{"compound": "BaCaMn4As4", "space_group": "Pm", "method": "PET-OMat-S (machine-learned potential)", "remark": "not the ground state; without LO-TO splitting", "ω_max(Γ) [cm⁻¹]": 268}
{"compound": "RhNiTi2Al4", "space_group": "Imm2", "method": "SevenNet-0 (machine-learned potential)", "remark": "doubtful: it relaxed to a cell whose proportions differ from the given one's by over 8%; without LO-TO splitting", "ω_max(Γ) [cm⁻¹]": 366}